film of PtGe(001) on Zn$_2$SnO$_4$(011) [spinel (111)]
functional: r²SCAN+rVV10
shortest nearest-neighbor distance across the interface: 1.78 Å
interface dipole barrier: -0.966 eV

film of LaB$_6$(111) on AlAs(110)
functional: r²SCAN+rVV10
shortest nearest-neighbor distance across the interface: 2.12 Å
interface dipole barrier: -0.747 eV

La$_2$O$_2$S(01$\bar{1}$1) on top of SnO$_2$(100)
functional: r²SCAN+rVV10 with HSE06 band edges
valence band discontinuity ΔE$_v$ (positive if higher in La$_2$O$_2$S): 2.28 eV
conduction band discontinuity ΔE$_c$ (positive if higher in La$_2$O$_2$S): 3.51 eV

P63/mmc Pr(0001) on R-3c AlF3(10-11)
functional: r²SCAN+rVV10
remark: this method failed a lab check: work of separation
work per unit area to separate the interface into two free surfaces: 1.45 J/m2